Calculated properties

We ran rVV10 on monoclinic MoNbS3Se (space group Pm) and found that its lowest ω_opt(Γ) (< 0 if imaginary) is 129.2 1/cm.
We ran HSE on Zn substituting for Pd (8-fold site) in hexagonal Pd5Ba (space group P6/mmm) (1 of 30 replaced) and found that its electronic DOS in a window of about ±0.4 eV centered on the Fermi energy is 0.587 states/eV per atom.